{"formula": "interstitial F in amorphous In-Ga-Zn oxide (In:Ga:Zn = 2:1:3)", "case": "at a site where it rests at charge -1 as a fluoride ion, with F bonded to Zn at 2.13 Å, Zn at 2.21 Å, In at 2.21 Å, Fermi level at the conduction band minimum, against ½F2", "xc": "HISS", "remark": "a learned potential made the glass; not checked against measurements; one site in one model", "defect formation energy, q = -1 [eV]": -3.79}
{"formula": "SiClF adsorbed on Si-terminated hexagonal MoSi2(10-11)", "xc": "r2SCAN+rVV10//rev-vdW-DF2", "remark": "the same calculation in rev-vdW-DF2 missed its lab check; some starts fell apart, so it may be short-lived", "energy of formation from HF(g), SiH4(g), HCl(g) and H2(g) [eV]": -3.05}
{"formula": "CH3NC(ads) on Rh(111)", "xc": "r2SCAN+rVV10//rev-vdW-DF2", "remark": "the same calculation in rev-vdW-DF2 missed its lab check; the slab's lower magnetic state isn't used", "formation energy E_f with respect to gaseous CH4, NH3 and H2 [eV]": 2.40}
{"formula": "CH2C(CH2)N adsorbed on Si-terminated TaSi2(10-12)", "xc": "optB88-vdW//rev-vdW-DF2", "remark": "the same calculation in rev-vdW-DF2 missed its lab check", "formation energy E_f with respect to gaseous CH4, NH3 and H2 [eV]": 2.35}
{"formula": "H* on Mo(110) with 9.1 pre-adsorbed C* per nm²", "case": "1.75 nm² cell", "xc": "rev-vdW-DF2", "remark": "this method missed its lab check on clean surfaces; the surface itself rearranges; the layer rearranges into a lower form than its reference; may include a further rebuilding of the surface", "formation energy relative to H2(g) [eV]": -1.26}
{"formula": "interstitial oxygen in amorphous indium gallium zinc oxide (In:Ga:Zn = 4:2:3)", "case": "at a site where it rests at charge 0 as a peroxide ion, with O bonded to Ga at 1.96 Å, Zn at 2.07 Å, and O bonded to Zn at 2.19 Å, In at 2.29 Å, In at 2.37 Å, Fermi level at the conduction band minimum, against ½O2", "xc": "HSE06", "remark": "a learned potential made the glass; not checked against measurements, and a related check on crystals missed; one site in one model", "defect formation energy, q = 0 [eV]": 0.78, "defect formation energy, q = -2 [eV]": -0.09}
{"formula": "cyclo-C(CHC)CHCHCHCH_ads at the Ni(111) surface", "xc": "rev-vdW-DF2", "remark": "this method missed its lab check", "reaction energy of formation from gaseous CH4 and gaseous H2 [eV]": 6.84}
{"formula": "interstitial molecular N2 in amorphous In-Ga-Zn-O with In:Ga:Zn of 5:1:3", "case": "at a site beside a void where it rests at charge 0 as an N2 molecule, with N bonded to no metal, and N bonded to Zn at 2.40 Å, Fermi level at the conduction band minimum, against N2 gas", "xc": "HSE06 (relaxed in HSE06)", "remark": "a learned potential made the glass; not checked against measurements; without dispersion; one site in one model", "defect formation energy, q = 0 [eV]": 1.90}
{"formula": "Co(CH2CHCH2) on the mixed cobalt/silicon-terminated CoSi (100) surface", "xc": "RPBE//rev-vdW-DF2", "remark": "the same calculation in rev-vdW-DF2 missed its lab check", "formation energy relative to Co(s), CH4(g) and H2(g) [eV]": 3.34}
{"formula": "nitrogen substituting for oxygen in amorphous indium zinc oxide with In:Zn = 5:1", "case": "at an O site originally bonded to Zn at 1.87 Å, Zn at 1.91 Å, In at 2.03 Å, Fermi level at the conduction band minimum, against ½N2 and ½O2", "xc": "DD-PBE0", "remark": "a learned potential made the glass; not checked against measurements, and a related check on crystals missed; one site in one model", "defect formation energy, q = +1 [eV]": 4.97, "defect formation energy, q = -1 [eV]": 4.32}
{"formula": "CH3C(ads) on Ru(0001)", "xc": "optB88-vdW//rev-vdW-DF2", "remark": "the same calculation in rev-vdW-DF2 missed its lab check", "reaction energy of formation from gaseous CH4 and gaseous H2 [eV]": 0.83}
{"formula": "F on O's site in amorphous In-Ga-Zn oxide (In:Ga:Zn = 4:1:1)", "case": "at an O site originally bonded to Ga at 2.00 Å, Zn at 2.07 Å, In at 2.27 Å, In at 2.30 Å, Fermi level at the conduction band minimum, against ½F2 and ½O2", "xc": "HSE06", "remark": "a learned potential made the glass; not checked against measurements; one site in one model", "defect formation energy, q = +1 [eV]": -1.69}
{"formula": "single O2 molecule in an interstitial position in amorphous 1:2 In-Ga oxide", "case": "at a site beside a void where it rests at charge 0 as a triplet O2 molecule, with O bonded to no metal, and O bonded to no metal, Fermi level at the conduction band minimum, against O2 gas", "xc": "HISS", "remark": "a learned potential made the glass; not checked against measurements, and a related check on crystals missed; without dispersion; one site in one model; includes a lasting rearrangement of the glass", "defect formation energy, q = -2 [eV]": -0.52}
{"formula": "N on O's site in amorphous InGaZnO4", "case": "at an O site originally bonded to Ga at 1.89 Å, Zn at 2.07 Å, In at 2.13 Å, Zn at 2.15 Å, Fermi level at the conduction band minimum, against ½N2 and ½O2", "xc": "HSE06", "remark": "a learned potential made the glass; not checked against measurements, and a related check on crystals missed; a single hole may be bound too weakly; one site in one model", "defect formation energy, q = 0 [eV]": 4.66}
{"formula": "AlH2(N(CH3)3)(ads) on Cu(111)", "xc": "rev-vdW-DF2", "remark": "this method missed its lab check; some starts fell apart, so it may be short-lived", "ΔE_f [Al(s), CH4(g), NH3(g), H2(g) reference] [eV]": 1.13}
{"formula": "Hf(HN(CH3)2)Cp(NH) adsorbed on Hf/N-terminated HfN(100)", "xc": "optB88-vdW//rev-vdW-DF2", "remark": "the same calculation in rev-vdW-DF2 missed its lab check; the program warned about an electronic state", "ΔE_f [Hf(s), CH4(g), NH3(g), H2(g) reference] [eV]": 4.01}